Relaxed structures from a DFT study of Y on Al's site next to interstitial O in Al2O3 (R-3c)

They can include metastable forms, forms that only their symmetry keeps from distorting, and reference structures, such as a clean host or a free molecule. Many lattices were held, and may come from another functional. Learned potentials proposed many of the starting structures, and made any amorphous part.

A supercell with the defect (75 Al, 115 O and 1 Y atoms, charge -1, net moment 1 μB), relaxed in HSE06:
191
Lattice="4.7596 10.9917 -4.3321 7.1393 -9.6178 -4.3321 -11.8989 -1.374 -4.3321" pbc="T T T"
Al -0.048 0.029 -11.127
Al -2.39 1.381 -10.609
Al 2.382 1.375 -10.592
Al 0.004 -2.7 -10.515
O -1.285 -1.184 -10.344
O -3.17 -2.901 -9.778
O 1.466 0.017 -9.764
O 4.046 1.269 -9.762
O -3.104 2.864 -9.753
O 1.648 2.861 -9.752
O -3.128 -5.404 -9.749
O -0.929 -4.131 -9.731
O 1.761 -2.904 -9.743
O 4.056 -1.261 -9.746
O 6.231 -0.003 -9.745
O -3.368 0.055 -9.738
O -0.725 1.243 -9.748
O -0.922 4.122 -9.748
O -3.109 5.382 -9.742
O -0.16 -1.709 -8.957
Al -4.789 -5.507 -8.907
Al 0.033 -5.541 -8.924
Al -2.457 -1.376 -8.938
Al 7.157 -1.386 -8.913
Al 2.435 -1.333 -8.868
Al 4.765 2.745 -8.903
Al -4.755 2.764 -8.91
Al 0.001 2.756 -8.911
Al -2.385 6.869 -8.902
Al -2.463 -4.163 -8.456
Al 2.471 -4.166 -8.47
Al -4.771 -8.239 -8.431
Al -4.792 0.042 -8.428
Al 0.082 0.037 -8.382
Al 4.826 0.021 -8.424
Al 9.527 0.001 -8.427
Al -2.372 4.122 -8.428
Al 2.381 4.12 -8.42
Al -4.768 8.237 -8.408
O 10.228 1.584 -7.707
O -3.847 -9.61 -7.594
O -1.666 -8.36 -7.584
O -6.414 -8.329 -7.583
O -4.037 -6.763 -7.584
O 0.716 -6.849 -7.567
O -6.236 -5.505 -7.583
O -1.453 -5.488 -7.579
O 3.345 -5.531 -7.593
O 0.879 -4.486 -7.639
O -4.094 -4.263 -7.586
O 5.502 -4.244 -7.583
O -2.023 -2.658 -7.575
O -6.415 -2.631 -7.57
O 3.131 -2.65 -7.568
O 7.863 -2.647 -7.601
O 5.704 -1.385 -7.586
O -3.933 -1.304 -7.565
O -6.43 -0.099 -7.577
O -1.642 -0.127 -7.589
O 7.877 -0.103 -7.585
O -4.025 1.503 -7.581
O 0.757 1.539 -7.575
O 5.522 1.517 -7.59
O -6.216 2.745 -7.586
O -1.448 2.745 -7.59
O 3.314 2.757 -7.578
O 8.049 2.77 -7.586
O -4.017 4.01 -7.597
O 0.73 4.024 -7.588
O 5.484 4.026 -7.585
O -6.409 5.606 -7.572
O -1.644 5.603 -7.585
O 3.094 5.593 -7.563
O -3.828 6.863 -7.581
O 0.919 6.866 -7.582
O -6.415 8.13 -7.55
O -1.651 8.126 -7.575
O -4.034 9.727 -7.579
O 3.275 -0.044 -7.544
O 1.233 -1.032 -7.422
Y 0.005 -2.696 -7.019
Al 9.516 -2.742 -6.765
Al -4.759 5.483 -6.75
Al -7.149 -6.867 -6.739
Al -2.387 -6.867 -6.74
Al 2.378 -6.88 -6.749
Al 4.774 -2.762 -6.739
Al -4.771 -2.742 -6.743
Al -7.14 1.381 -6.735
Al -2.363 1.369 -6.749
Al 2.42 1.374 -6.728
Al 7.145 1.389 -6.737
Al 0.006 5.499 -6.742
Al 4.757 5.507 -6.74
Al -2.384 9.609 -6.734
Al 2.38 -9.621 -6.265
Al -4.771 -5.494 -6.26
Al 4.759 -5.498 -6.267
Al 7.119 -1.374 -6.273
Al -9.522 2.745 -6.26
Al -4.742 2.726 -6.274
Al 0.025 2.751 -6.261
Al 4.763 2.765 -6.256
Al -2.374 6.861 -6.258
Al 2.386 6.871 -6.257
Al 0.009 -5.547 -6.242
Al -7.149 -1.376 -6.247
Al -2.455 -1.363 -6.24
Al 2.466 -1.322 -6.156
Al 7.136 6.878 -6.248
O -5.458 4.192 -5.46
O 4.018 -9.728 -5.438
O 1.656 -8.135 -5.415
O 6.412 -8.11 -5.433
O -0.931 -6.89 -5.413
O 3.838 -6.866 -5.429
O -3.116 -5.609 -5.421
O 1.663 -5.619 -5.408
O 6.404 -5.609 -5.422
O -5.505 -4.015 -5.414
O 4.035 -4.014 -5.413
O -3.341 -2.751 -5.39
O 6.208 -2.758 -5.421
O -8.069 -2.745 -5.4
O -10.258 -1.486 -5.401
O -5.508 -1.487 -5.403
O 4.08 -1.478 -5.382
O -7.877 0.108 -5.405
O -3.125 0.127 -5.413
O 6.396 0.123 -5.429
O -10.442 1.378 -5.415
O -5.684 1.361 -5.424
O -0.908 1.374 -5.423
O 3.858 1.4 -5.391
O -7.87 2.623 -5.417
O -3.09 2.624 -5.425
O 1.666 2.655 -5.412
O 6.392 2.664 -5.408
O -0.706 4.227 -5.42
O 4.034 4.239 -5.409
O -3.247 5.457 -5.423
O 1.463 5.5 -5.411
O 6.223 5.501 -5.411
O 4.043 6.743 -5.434
O -0.724 6.752 -5.422
O 1.64 8.36 -5.44
O 6.405 8.358 -5.396
O 3.839 9.62 -5.413
O -0.725 -4.091 -5.345
O 1.542 -2.7 -5.315
O -0.809 -1.437 -5.332
O 1.696 0.159 -5.337
Al 4.747 -8.231 -4.61
Al -2.381 -4.131 -4.563
Al 2.391 -4.119 -4.552
Al -9.532 0 -4.571
Al -4.77 -0.004 -4.571
Al 4.775 0.021 -4.554
Al -2.341 4.091 -4.58
Al 2.387 4.129 -4.572
Al 4.744 8.225 -4.556
Al 0.003 0.011 -4.549
Al 2.373 -6.863 -4.094
Al -4.766 -2.752 -4.09
Al 0.002 -2.748 -4.108
Al 4.762 -2.744 -4.078
Al -7.15 1.338 -4.088
Al -2.381 1.368 -4.095
Al 2.386 1.385 -4.072
Al 0.008 5.492 -4.098
Al 4.763 5.498 -4.088
O 3.275 8.152 -3.371
O -4.034 -1.262 -3.258
O -6.218 -0.022 -3.25
O -4.034 1.259 -3.257
O -1.634 2.85 -3.262
O 3.106 -5.382 -3.248
O 0.932 -4.116 -3.234
O -1.652 -2.867 -3.242
O 3.131 -2.859 -3.211
O 0.722 -1.254 -3.229
O -1.464 0.021 -3.226
O 3.306 0.003 -3.226
O 0.732 1.271 -3.235
O 3.108 2.864 -3.237
O 0.924 4.121 -3.249
O 3.11 5.373 -3.243
Al -2.382 -1.374 -2.412
Al 2.373 -1.373 -2.393
Al 0.004 2.747 -2.408
Al -0.007 0.003 -1.918
